DFT results

r²SCAN+rVV10 run on MeOH adsorbed on Ru(0001), with a full layer of H in fcc hollows, undissociated, 0.99 molecules/nm² finished: net Bader charge on the adsorbate = 0.01 e, work function change on adsorption = -0.43 eV
rev-vdW-DF2 run on CH₃CH₂CH* on Mo(110) finished: net Bader charge on the adsorbate = -0.74 e, work function change on adsorption (one adsorbate per 1.12 nm²) = -0.54 eV, highest harmonic wavenumber of the adsorbate = 3016 cm-1